## Ca3Y3ScS8 in R-3m, (10-11) surface, ending in half a plane of S over Ca2YSc, 4 S and CaY2
r²SCAN results
work function Φ: 4.11 eV

## (001) Sr2RhO4 surface in I41/acd, O-terminated, with Sr beneath
r²SCAN results
work function Φ: 2.89 eV

## (110) tetragonal tungsten bronze Ba3Ta5O15 surface, terminated by a half-occupied layer of O, with a half-occupied layer of Ba, O, a half-occupied layer of O and Ta2O2 beneath
r²SCAN results
work function Φ: 1.79 eV

## (011) Ta3W surface in Immm, Ta-terminated, with W beneath
r²SCAN results
work function Φ: 3.72 eV

## (011) FeGaAl surface in Pmmm, terminated by a half-occupied layer of Fe, with GaAl beneath
r²SCAN results
work function Φ: 3.92 eV

## (100) LaMn2Si2B surface in P4/mmm, LaMnB-terminated, with MnSi2 beneath
r²SCAN results
work function Φ: 3.41 eV

## (11-20) ε-TiO surface, terminated by 2 O, with O beneath
r²SCAN results
work function Φ: 4.53 eV
measured: TiO (phase not stated): work function = 4.7 eV (photoemission spectroscopy)

## (001) TiNiSi-type LaPtSn surface, PtSn-terminated, with La beneath
r²SCAN results
work function Φ: 4.19 eV

## (0001) Hf3Zr3GaSb2 surface in P-62m, Hf3Sb2-terminated, with Zr3Ga beneath
r²SCAN results
work function Φ: 3.99 eV

## YbAgSi in P-62m, (10-10) surface, ending in half a plane of YbAgSi over Ag
r²SCAN results
work function Φ: 3.73 eV

## (0001) NiPdP surface in P-62m, Pd3P-terminated, with Ni3P2 beneath
r²SCAN results
work function Φ: 4.62 eV

## MnGa3 in P42/mnm, (111) surface, ending in Ga over 2 Ga
r²SCAN results
work function Φ: 4.31 eV

## (100) Sr3Pd4Bi4 surface in Immm, Sr3Pd4Bi4-terminated, with Sr3Pd4Bi4 beneath
r2SCAN+rVV10 results
work function Φ: 3.54 eV

## Y3ZnAl2 in P4/mmm, (100) surface, ending in 3 Y over ZnAl2
r²SCAN results
work function Φ: 3.21 eV

## (110) filled skutterudite PrFe4Sb12 surface, terminated by a half-occupied layer of Sb, with Fe2Sb2 beneath
r²SCAN results
work function Φ: 4.58 eV

## (100) LaMgNiSn2 surface in P4/nmm, LaMgNiSn2-terminated, with LaMgNiSn2 beneath
r²SCAN results
work function Φ: 3.96 eV

## (001) Sc6GeS4 surface in Cmcm, S-terminated, with Sc beneath
r²SCAN results
work function Φ: 4.54 eV

## (111) G-phase Hf6Co16Si7 surface, terminated by 3 Si, with Co beneath
r²SCAN results
work function Φ: 4.85 eV

## (10-10) NbAu2 surface in P6/mmm, Au-terminated, with Nb beneath
r²SCAN results
work function Φ: 5.32 eV

## (101) YMn4Al8 surface in I4/mmm, terminated by a half-occupied layer of Al, with YMn2Al2 beneath
r²SCAN results
work function Φ: 3.96 eV

## (10-10) Sc10Ge6C surface in P-31m, terminated by 2 Ge, with 2 Sc beneath
r²SCAN results
work function Φ: 4.74 eV

## (010) NiCu3 surface in Cmmm, terminated by 2 Cu, with NiCu beneath
r²SCAN results
work function Φ: 4.60 eV

## (103) BaFeNiAs2 surface in I-4m2, Fe-terminated, with As beneath
r²SCAN results
work function Φ: 3.59 eV

## (101) TiTaGe2Sb2 surface in P4mm, terminated by a half-occupied layer of Sb, with Sb beneath
r²SCAN results
work function Φ: 4.64 eV